Computed values

r2SCAN+rVV10 gives C10H8Br2CuN2 [C2/c] a convex hull distance ΔE_hull of 244 meV/atom, a cohesive energy of the solid of 4.96 eV atom⁻¹ and a density of 2.42 g/cc.